lithium imide (Pnma, orthorhombic); r2SCAN; hole effective mass along b: 0.70 m₀; hole effective mass along the c axis: 5.4 m₀; effective hole mass parallel to a: 7.1 m₀
AgMnPaS4 (Imma); r2SCAN; hole effective mass along b: 0.72 m₀; effective hole mass parallel to a: 0.79 m₀; hole effective mass along the c axis: 27 m₀
RaReO4 (I41/a, tetragonal); r2SCAN; hole effective mass in the ab plane: 14 m₀
boron oxide (C2/m, monoclinic); r²SCAN+rVV10; hole effective mass along b: 0.61 m₀
C14H16F3NO2 (P-1, triclinic); r²SCAN+rVV10; hole eff. mass (3° from a): 7.9 m₀; hole effective mass mh* at 20° from [010]: 45 m₀; hole effective mass at 7° from the normal to the ab plane: 50 m₀
Cs2MnAlS4 (Fddd); r²SCAN+rVV10; hole effective mass along the c axis: 3.4 m₀; hole effective mass along b: 24 m₀; effective hole mass parallel to a: 29 m₀
Tl2ScGaCl6 (R-3); r²SCAN+rVV10; hole effective mass in the ab plane: 1.2 m₀; hole effective mass along the c axis: 1.6 m₀
Rb2GeTeO6 (R3, rhombohedral); r2SCAN; hole effective mass in the ab plane: 5.8 m₀; hole effective mass along the c axis: 32 m₀
C8H7ClFNO (Cc); r²SCAN+rVV10; effective hole mass parallel to a: 3.0 m₀; hole effective mass perpendicular to the ab plane: 47 m₀
CuC2O2N2H10Cl2 (P-1, triclinic); r²SCAN+rVV10; hole eff. mass (4° from a): 1.6 m₀; hole effective mass mh* at 5° from [010]: 20 m₀
YTcO4Br (C2/m); r2SCAN; effective hole mass parallel to a: 22 m₀; hole effective mass along b: 26 m₀
KZnPd2F8 (P-1, triclinic); r2SCAN; hole eff. mass (5° from c): 1.9 m₀; hole eff. mass (5° from a): 8.3 m₀; mh* normal to the ac plane: 33 m₀
Zn2AuGaTe4 (I-42m); r²SCAN+rVV10; hole effective mass in the ab plane: 0.48 m₀; hole effective mass along the c axis: 0.47 m₀
BaIn2HfF8 (P2/m, monoclinic); r2SCAN; hole effective mass along b: 0.90 m₀; hole effective mass at 9 degrees from the direction perpendicular to the bc plane: 1.7 m₀; hole eff. mass (9° from c): 8.0 m₀
Ba2Ho(BO3)2Cl (P21/m, monoclinic); r2SCAN; hole effective mass along b: 2.1 m₀; hole eff. mass (22° from [10−1]): 3.0 m₀; hole eff. mass (9° from [101]): 14 m₀
CoReO4 (Cmmm, orthorhombic); r²SCAN+U; hole effective mass along the c axis: 0.66 m₀; hole effective mass along b: 1.2 m₀